{"formula": "VZr₂N₃ (0 1 0)", "sg": "No. 71", "case": "d_slab = 8.9 Å", "xc": "DFT (PBEsol)", "net spin moment [μ_B/atom]": 0.0}
{"formula": "CuAu₂Ti (1 1 0)", "sg": "No. 123", "case": "d_slab = 8.4 Å", "xc": "DFT (PBEsol)", "net spin moment [μ_B/atom]": 0.2}
{"formula": "MnW₂Ti", "case": "thin film exposing the (110) face, thickness ≈ 9 Å, Hf substituted for the outermost Ti", "xc": "DFT (LDA)", "net spin moment [μ_B/atom]": 0.1}
{"formula": "D03 NiFe₃", "xc": "GAM", "net spin moment [μ_B/atom]": 2.3}